Simulation summary

With r2SCAN meta-GGA, we obtain for an O atom (bonded to 1 In and 3 Zn; 3.46 Å from the defect) at an O vacancy (charge 0; the missing O was bonded to 2 In and 2 Zn; nearest metals In at 1.4 Å, Zn at 2.2 Å, Zn at 2.6 Å, Zn at 2.6 Å and In at 2.7 Å) in amorphous In-Ga-Zn oxide (In:Ga:Zn = 5:1:6) (remark: not checked against measurements; a learned potential made the glass; with the core hole its sign may differ) an O 1s binding energy shift in the initial-state approximation, relative to the O mean in the pristine film of 0.28 eV and an O 1s binding energy shift without final-state effects, relative to the same atom in the absence of the defect of -0.01 eV.
Calculations on gaseous HfF4(thf)⁻ (doublet, anion of: tetrafluoro(tetrahydrofuran)hafnium) with ωB97X-D3(BJ) (remark: the ion is at best metastable) yield a Hirshfeld spin population on the tetrahydrofuran ligand of 0.04.
Calculations on the reaction O-H* + Ru(EtCp)2 → O-Ru(EtCp)* + EtCpH (Ru(EtCp)2 = bis(ethylcyclopentadienyl)ruthenium) at a full inhibitor layer of trimethoxy(propyl)silane (bound by Si(nPr)(OMe)3 + H* → SiC5H13O2* + CH4O; 2.8 per nm²), less one molecule per cell, on amorphous SiO2 with 4.1 OH per nm² (1.45 nm² cell, gas at 10 Pa) with transition-state theory on optB88-vdW//r²SCAN+rVV10 (remark: not checked against measurements; one patch of a glass that a learned potential made; the slab has a lower form; with estimated vibrations) yield a base-10 logarithm of the per-site net rate in s⁻¹ at 150 °C, assuming no competing reactions of -19.4, a base-10 logarithm of the per-site net rate in s⁻¹ at 250 °C, assuming no competing reactions of -15.5 and a base-10 logarithm of the per-site net rate in s⁻¹ at 350 °C, assuming no competing reactions of -13.0.
With r2SCAN meta-GGA, we obtain for W substituting for Al at the Σ5 (310)[001] symmetric tilt grain boundary in L12 Al3Sc (one solute atom per 1.06 nm²) (remark: not checked against measurements) a segregation energy at the most stable site, relative to a substitutional site in bulk Al3Sc (negative = favorable segregation) of -1.50 eV.
Calculations on the gas-phase reaction SiO → O + Si with a collision-limit estimate on CCSD(T)//PBE0-D3(BJ) with Lindemann falloff (remark: not checked against measurements) yield a log10 of the upper limit to the rate constant in s⁻¹ at 300 °C in 100 Pa of N2 of -63.8.
Calculations on ZrO2:Ti (Pca2₁, Ti on 6.25% of cation sites) ((001) film at -1% biaxial strain, one quasi-random Zr30Ti2O64 cell) with r²SCAN+rVV10 (remark: not checked against measurements) yield a calculated band-gap energy (counting any defect levels) of 3.43 eV.
Calculations on the polar Pca2₁ phase of HfO2 with 12.5 cat.% Tb and compensating vacancies on 3.12% of O sites (stress-free, one quasi-random Hf28Tb4O62 cell) with r²SCAN+rVV10 yield an average QTAIM atomic charge of Tb of 2.20 e, an average QTAIM atomic charge of Hf of 2.72 e and an average QTAIM atomic charge of O of -1.37 e.
With r²SCAN+rVV10, we obtain for rock salt-type GaN:Yb (4.17% of cations) (stress-free, one quasi-random Ga46Yb2N48 cell) (remark: this method missed its lab check) an energy relative to the wurtzite-type (B4) structure of 817.7 meV per formula unit.
With r²SCAN-D4//ωB97X-D3(BJ), we obtain for Cl atom elimination from CuCl(NH2) upon gas-phase electron capture to leave the Cu(NH2)⁻ anion (remark: not checked against measurements; the double hybrid and the other functionals disagree) a thermochemical onset at 0 K of 3.15 eV.
With HSE06 on r²SCAN geometries, we obtain for an In atom (with a share of the trapped electrons; neighbours O at 2.21, 2.23, 2.29, 2.33 and 2.60 Å; nearest metal Ga at 2.60 Å; 1.83 Å from the defect) at an O vacancy holding one H (charge -1; as H on metal; the missing O was bonded to 2 In and 1 Ga; nearest metals Ga at 1.5 Å, In at 1.8 Å, In at 2.3 Å, Zn at 3.1 Å and Zn at 3.2 Å) in amorphous InGaZnO4 (cooled at 3 K/ps) (remark: such values missed their lab check, which had only other elements; a learned potential made the glass; it may ionize in a larger cell; metals trap two of the electrons, and in HSE06 such forms are almost never as stable as charge +1) a QCC C_Q for In-115 of -275 MHz and an EFG tensor asymmetry of 0.71.
Calculations on the C-P pair (interstitial C and P on Cu's site) in Cu (space group Fm-3m) (108-site supercell) with r2SCAN meta-GGA (remark: not checked against measurements) yield a binding energy (most stable structure identified, positive for attraction and negative for repulsion) of 0.304 eV.
With LAK on r²SCAN geometries, we obtain for an O atom (bonded to 1 In, 1 Ga and 2 Zn at 1.87 to 2.30 Å) in amorphous phase of In-Ga-Zn-O with 3:1:2 cation stoichiometry (defect-free, quenched sample 1) (remark: such values missed their lab check; a learned potential made the glass; the sign means little, as η is near 1) an oxygen-17 quadrupolar coupling C_Q of 2.73 MHz.